Computed values

r2SCAN on HSE06 geometries run on diamond cubic Si (Fd-3m), B on Si's site next to interstitial Mn, charge +1, spin 5/2, about C3v symmetry, nucleus: Si with 1 B at 2.09 Å and 3 Si at 2.39 Å, 4.3 Å from the atom with the most spin finished: atomic spin population (Voronoi partitioning) = 0.014 electrons
r2SCAN on HSE06 geometries run on 4H-silicon carbide (#186), v(C)-v(Si) pair, 4H polytype, charge -3, spin 1/2, on the hexagonal site of C and the quasi-cubic site of Si, about Cs symmetry, nucleus: Si with 4 C at 1.87 to 1.90 Å, 6.2 Å from the atom with the most spin, mean of 2 alike finished: atomic spin population (Voronoi partitioning) = 0.011 electrons
PBEsol on HSE06 geometries run on monoclinic HfO2 (P21/c), interstitial Co, charge +2, spin 1/2, about Ci symmetry, nucleus: Hf with 7 O at 2.02 to 2.27 Å, 3.29 Å from the atom with the most spin, mean of 2 alike finished: atomic spin population (Voronoi partitioning) = 0.000 electrons
hybrid DFT (HSE06) run on zinc-blende SiGe (F-43m), interstitial F, an ordered alloy, charge 0, spin 1/2, about Cs symmetry, nucleus: Si with 4 Ge at 2.36 to 2.40 Å, 2.36 Å from the atom with the most spin, mean of 3 alike (remark: this charge is never the stable one) finished: atomic spin population (Voronoi partitioning) = 0.047 electrons, l = 0 projected spin population in the atom's PAW sphere = 0.009 electrons, p contribution to the site's PAW-sphere spin magnetisation = 0.007 electrons, Nd↑ − Nd↓ in the atom's PAW sphere = 0.003 electrons
hybrid DFT (HSE06) run on low quartz (silica), N(i) defect, charge 0, spin 1/2, about C1 symmetry, nucleus: Si with 3 O at 1.60 Å and 1 N at 1.74 Å, 2.56 Å from the atom with the most spin finished: atomic spin population (Voronoi partitioning) = 0.009 electrons, l = 0 projected spin population in the atom's PAW sphere = -0.002 electrons, p contribution to the site's PAW-sphere spin magnetisation = -0.001 electrons, Nd↑ − Nd↓ in the atom's PAW sphere = 0.005 electrons
DD-PBE0 on HSE06 geometries run on beta-silicon nitride (#176), B(Si)-C(N) pair, charge +1, spin 1/2, on the N site with 3 Si at a mean 1.73 Å, about C1 symmetry, nucleus: Si with 4 N at 1.71 to 1.91 Å, 2.81 Å from the atom with the most spin finished: atomic spin population (Voronoi partitioning) = 0.021 electrons